{"compound": "Cl5Ge2K", "space_group": "I4/mcm", "method": "r²SCAN+rVV10", "per-atom electron population of the occupied K(3p) states": 6.0, "VBM-referenced center of mass of the occupied K 3p partial DOS [eV]": -11.98, "per-atom electron population of the occupied Ge(4s) states": 1.9, "VBM-referenced center of mass of the occupied Ge 4s partial DOS [eV]": -5.28, "per-atom electron population of the occupied Ge(4p) states": 1.6, "per-atom electron population of the occupied Cl(3p) states": 5.4}
{"compound": "La2Rh2Zn", "space_group": "P4/mbm", "method": "r2SCAN", "per-atom electron population of the occupied Zn(3d) states": 10, "normalized first moment of the occupied Zn 3d projected density of states about EF [eV]": -7.07}
{"compound": "Ca5MnS6", "space_group": "C2/m", "method": "r2SCAN", "per-atom electron population of the occupied Mn(3d) states": 5.3, "VBM-referenced center of mass of the occupied Mn 3d partial DOS [eV]": -2.36, "per-atom electron population of the occupied S(3p) states": 5.4, "VBM-referenced center of mass of the occupied S 3p partial DOS [eV]": -1.85}
{"compound": "HfNiPtZn", "space_group": "I-4m2", "method": "r2SCAN", "per-atom electron population of the occupied Hf(5d) states": 3.4, "normalized first moment of the occupied Hf 5d projected density of states about EF [eV]": -3.28, "per-atom electron population of the occupied Ni(3d) states": 8.9, "normalized first moment of the occupied Ni 3d projected density of states about EF [eV]": -2.13, "per-atom electron population of the occupied Pt(5d) states": 8.9, "normalized first moment of the occupied Pt 5d projected density of states about EF [eV]": -4.36}